Within r2SCAN, Si7C (Pm) is found to have a minimum distance from Si to its nearest neighbors of 1.944 angstrom and a distance from Si to its farthest first-shell neighbor of 2.433 angstrom.
Al3Y2Si2 (C2/m) was studied in r2SCAN, where its minimum distance from Si to its nearest neighbors equals 2.374 angstrom and its distance from Si to its farthest first-shell neighbor equals 2.998 angstrom.
Si3GeC6 (Cm) was studied in r2SCAN, where its minimum distance from Si to its nearest neighbors equals 1.875 angstrom and its distance from Si to its farthest first-shell neighbor equals 1.947 angstrom.